Within HSE06, the S-for-C substitution in the near-interface region of SiO₂ on polar-oriented 4H-SiC (1.2 Å into the 4H-SiC from interface 1, the Si face, (0001), of 4H-SiC against SiO2, at a site bonded to 4 Si) (remark: one site in one model) is found to have a total spin magnetization in charge state +2 of 0.00 Bohr magnetons, a nearest-neighbor distance of the S atom, to Si, charge state +2 of 2.194 Å and an atomic charge of S in the intrinsic atomic orbital basis, charge state +2 of -0.12 e.
Ga replacing Al near the interface of an amorphous Al₂O₃ layer on amorphous InGa₃Zn₂O₈ (4.8 Å into the amorphous Al2O3 from interface 2, at a site bonded to 5 O) was studied in HSE06 (remark: one site in one model), where its total spin magnetization in charge state 0 equals 0.00 Bohr magnetons, its nearest-neighbor distance of the Ga atom, to O, charge state 0 equals 1.859 Å and its atomic charge of Ga in the intrinsic atomic orbital basis, charge state 0 equals 1.19 e.
an O vacancy–N complex near the amorphous Al₂O₃/bixbyite In₂O₃(001) interface (4.7 Å into the bixbyite In2O3 from interface 1) was studied in HSE06 (remark: one site in one model; the defect moves or rebonds away from this site), where its total spin magnetization in charge state +4 equals 1 Bohr magnetons, its nearest-neighbor distance of the N atom, to O, charge state +4 equals 1.322 Å, its atomic charge of N in the intrinsic atomic orbital basis, charge state +4 equals 0.11 e and its maximum Hirshfeld spin moment on a single atom (N), charge state +4 equals 0.54 Bohr magnetons.
Within HSE06, an O vacancy with added N near the interface of amorphous SiO2 on amorphous InGaZnO4 (3.1 Å into the amorphous InGaZnO4 from interface 2) (remark: one site in one model; the defect moves or rebonds away from this site; its depth differs with its charge) is found to have a total spin magnetization in charge state +4 of 1 Bohr magnetons, a nearest-neighbor distance of the N atom, to O, charge state +4 of 1.312 Å, an atomic charge of N in the intrinsic atomic orbital basis, charge state +4 of 0.13 e and a maximum Hirshfeld spin moment on a single atom (N), charge state +4 of 0.56 Bohr magnetons.
Mg replacing Ga near the interface of an amorphous HfO₂ layer on amorphous InGa₃Zn₂O₈ (0.5 Å into the amorphous InGa3Zn2O8 from interface 2, at a site bonded to 4 O) was studied in HSE06 (remark: one site in one model), where its total spin magnetization in charge state 0 equals 1 Bohr magnetons, its nearest-neighbor distance of the Mg atom, to O, charge state 0 equals 1.986 Å, its atomic charge of Mg in the intrinsic atomic orbital basis, charge state 0 equals 1.66 e and its maximum Hirshfeld spin moment on a single atom (O), charge state 0 equals 0.54 Bohr magnetons.
a Si dangling bond (backed by two N and one O) with As in place of the Si near the interface of Si4O5N2 on Si(001) (1.9 Å into the amorphous Si4O5N2 from interface 1) was studied in HSE06 (remark: one site in one model), where its total spin magnetization in charge state -1 equals 1 Bohr magnetons, its nearest-neighbor distance of the As atom, to N, charge state -1 equals 1.929 Å, its atomic charge of As in the intrinsic atomic orbital basis, charge state -1 equals 0.73 e and its maximum Hirshfeld spin moment on a single atom (As), charge state -1 equals 0.60 Bohr magnetons.
Within HSE06, an As vacancy near the interface of pseudomorphic Al0.25Ga0.75As on GaAs(001) (0.7 Å into the GaAs from interface 1, at a site bonded to 4 Ga) (remark: one site in one model) is found to have a total spin magnetization in charge state +3 of 0.00 Bohr magnetons and a shortest Ga–Ga internuclear distance across the vacancy with defect charge q = +3 of 4.86 Å.
Within HSE06, single O adatom on a freestanding 1T-ZrS₂ monolayer (remark: the same atoms are lower as another defect; such sites, shapes and spins missed their lab check) is found to have a net magnetic moment from spin at q = -1 of 1 Bohr magnetons, a shortest O–S bond length, charge state -1 of 1.64 Å, a Δz of O above the outermost atomic plane (q = -1) of 0.74 Å and a Bader charge on O (q = -1) of -1.14 e.